Calculated properties

Task: estimate the rev-vdW-DF2 result for the reaction Zn(C2H5)Cl* → Zn(C2H5)* + Cl* on Rh(111) (remark: this method missed its lab check; no saddle, as the path falls straight to the products; a reactant or product has no intact minimum).
Answer: highest energy on the proposed pathway, relative to the vapour-phase reactant -1.76 eV

Q: What does optB88-vdW//rev-vdW-DF2 give for the reaction Ru(dmpd)2* → Ru(CH3C(CH)CHC(CH2)CH3)(dmpd)* + H* on Ru(0001) precovered with 5.0 H per nm² (1.59 nm² cell, dmpd: 2,4-dimethylpentadienyl) (remark: the same calculation in rev-vdW-DF2 missed its lab check on clean surfaces' barriers; the search may have missed a lower arrangement of the layer; the barrier may be too low, as DFT didn't follow the whole path; any barrier to entering the layer is left out; no saddle, as the path falls straight to the products)?
A: The highest energy on the proposed pathway, relative to the vapour-phase reactant is -0.72 eV.